Computed values

## wurtzite AlN [P63mc], Ca on Al's site next to a vacancy of N, net spin 1 μB at charge +1 and 0 μB at charge 0
HSE06 results
transition level above valence band (+1/0): 1.73 eV
transition level below conduction band (+1/0): 3.87 eV

## alpha-Al2O3 [R-3c], Hg on Al's site, net spin 1 μB at charge +2 and 2 μB at charge +1
DD-r²SCAN results
transition level above valence band (+2/+1): 1.03 eV
transition level below conduction band (+2/+1): 9.12 eV

## bixbyite La2O3, point defect Au(i)
r²SCAN with HSE06 band edges results
remark: a lower state may be missing; spin-orbit coupling matters here, and is left out; less sure for a partly filled d or f shell; r2SCAN misplaces the host's 4f levels; the carriers may be the host's own; the host's gap may be too narrow
transition level above valence band (+3/+1): 1.15 eV
transition level below conduction band (+3/+1): 3.77 eV

## 4H-SiC, As(Si)-Mg(Si), most stable geometry for each charge state
DD-r²SCAN results
remark: its two charges lie on unlike sites or axes; not checked against measurements
transition level above valence band (+1/0): 0.54 eV
pressure coefficient of the transition level's height above the valence band (+1/0): 0 meV/GPa
pressure coefficient of the transition level's depth below the conduction band (+1/0): 3 meV/GPa